With r²SCAN+rVV10, we obtain for a surface Ti atom (bonded to 5 N, and to Cl of the adsorbate; 0.1 Å below the adsorbate-free surface's top heavy atom; one of 2 alike) beside the adsorbed product of the step TiCl3* → TiCl2* + Cl* (earlier: TiCl4 dissociates at its bond to Cl) on bare TiN(100) surface (at a coverage of 0.86/nm²) (remark: the product may have lower forms) a d_min(Ti–N) of 2.05 Å, a longest Ti–N bond of 2.20 Å and an interatomic distance of the Ti-Cl bond (substrate to adsorbate) of 2.58 Å.